{"compound": "clean ruthenium (0001) surface", "system": "ordered monolayer of the thiol C6H5F9S (R-SH → RS* + ½ H2, R = 1H,1H,2H,2H-perfluorohexyl), 2.65 molecules per nm², 1 per cell", "method": "BEEF-vdW on rev-vdW-DF2 geometries", "remark": "this kind of calculation missed its lab check; such changes were mostly too negative", "ΔΦ [eV]": -0.16}
{"compound": "bare MgO(100)", "system": "ordered monolayer of the phosphonic acid C6H7O3P (R-PO(OH)2 → RPO3H* + H*, R = phenyl, H* on a surface anion), 4.55 molecules per nm², 2 per cell", "method": "r2SCAN+rVV10 on rev-vdW-DF2 geometries", "remark": "this kind of calculation missed its lab check; such changes were mostly too negative; protons moved, so the layer isn't quite the equation's product; the molecules pull a cation off the surface, and may etch it", "WF shift vs. uncoated substrate (flat-band vacuum-level step) [eV]": -0.75}